First-principles data

When a sheet of Sn2HfF8 (space group C2/m) (2 layers) is calculated with rVV10 (remark: doubtful), the me* is 3.07 m_e.
When a 2D sheet of Sc2O2ClBr (space group Pmm2) (3 monolayers) is calculated with HISS, the me* is 1.17 m_e.
When a 2D sheet of AlAsSiS (space group P3m1) (3 monolayers) is calculated with HSE06+D3, the me* is 0.67 m_e.
When Cs4Au2AsP (space group Amm2) is calculated with PBEsol, the me* is 0.38 m_e.
We ran mBJ on NaLiCa2In2F12 (space group P3) and found that its me* is 0.84 m_e.
We ran r²SCAN+D3(BJ) on a sheet of AgAuCl4 (space group C2/c) (2 layers) and found that its me* is 1.75 m_e.
When GaAlBAs3 (space group Imm2) is calculated with r²SCAN+D3(BJ) (remark: doubtful), the me* is 0.35 m_e.
We ran HISS on Rb2NaLaF6 (space group I4/m) and found that its me* is 0.52 m_e.
When Ag2In2STe2Se (space group C2) is calculated with r2SCAN, the me* is 0.08 m_e.
We ran LDA on CaMoO4 (space group P4/nbm) and found that its me* is 1.43 m_e.
We ran r2SCAN on In4Hf2SnO12 (space group P1) and found that its me* is 0.29 m_e.
We ran PBEsol on In2AlGaSe4 (space group P1) and found that its me* is 0.18 m_e.
We ran PBEsol on SrCaZnP2 (space group Cmc2_1) and found that its me* is 0.32 m_e.
When TaNb3Sn2O12 (space group P1) is calculated with PBEsol (remark: doubtful), the me* is 1.64 m_e.
When Ga2Te2Se (space group Cc) is calculated with PBEsol, the me* is 0.24 m_e.
We ran PBEsol on Ba2Zn2PAsO (space group Cm) and found that its me* is 0.29 m_e.
We ran r2SCAN on RbLiCdTe2 (space group I-4m2) and found that its me* is 0.19 m_e.
When Ge5SSe3Te (space group R3m) is calculated with r2SCAN, the me* is 0.25 m_e.
We ran PBEsol on Na2ThF6 (space group P-31m) and found that its me* is 0.58 m_e.
When MgCdSeTe (space group R3m) is calculated with PBEsol, the me* is 0.12 m_e.
When Ga2SiGeO6 (space group P31m) is calculated with mBJ, the me* is 0.39 m_e.
We ran N12 on Hg2Al5In3Sb8Te2 (space group Pm) and found that its me* is 0.03 m_e.
When YAgS2 (space group P2/m) is calculated with LDA, the me* is 0.29 m_e.
When InSbSe (space group Cm) is calculated with rev-vdW-DF2, the me* is 0.26 m_e.
When B3N2P (space group I-4m2) is calculated with HSE06, the me* is 0.41 m_e.
When Pb3Se2Br2 (space group P-1) is calculated with r2SCAN, the me* is 0.28 m_e.
When LaBiO2Se (space group P2_1/m) is calculated with PBEsol (remark: doubtful), the me* is 0.83 m_e.
When Sr2CaMgCl8 (space group Immm) is calculated with SCAN+rVV10, the me* is 0.59 m_e.
When K2PbW2O8 (space group R-3m) is calculated with HSE06, the me* is 1.45 m_e.
We ran optB88-vdW on RbGeF2Cl (space group P2_1/m) and found that its me* is 1.03 m_e.
We ran LDA on SrCaW2O8 (space group P2) and found that its me* is 2.22 m_e.
We ran r²SCAN+D3(BJ)-ATM on Sr3CaS4 (space group P4/mmm) (remark: doubtful) and found that its me* is 0.42 m_e.